Calculated properties

InAs (indium(III) arsenide) (No. 216), compression ∥ [111], all other σij = 0 by DFT (r2SCAN) (remark: past the first instability in r2SCAN) => smallest indium–arsenic separation at maximum stress between atoms that were neighbours at zero strain 2.57 Å, maximum In–As bond length at peak stress (bonds as defined in the unstrained crystal) 2.67 Å